Compound & Symmetry & Method & Remark & Formation energy [eV/atom] & experiment \\
\hline
ZrTiPd6 & P63/mmc & r2SCAN meta-GGA & - & -0.75 & - \\
Pb2GeSe4 & Ama2 & LAK & doubtful: it includes the strain energy of another functional's geometry & -0.52 & - \\
CsTlSe2 & I4/mcm & DFT-LDA & - & -0.79 & - \\
La2Te3 & Fddd & DFT (PBEsol) & - & -1.48 & La2Te3 (I-43d): formation enthalpy -724 kJ/mol (298 K) \\
Co2Ge3O8 & C2/m & HSE06 hybrid DFT & - & -1.65 & - \\
Cu4ScInAl2Se8 & Amm2 & DFT (PBEsol) & - & -0.63 & - \\
FeCo2Ni & P3m1 & MACE-MPA-0 (machine-learned potential) & - & 0.04 & - \\
ScZnSn & Pnma & r2SCAN+D3(BJ)-ATM & - & -0.50 & - \\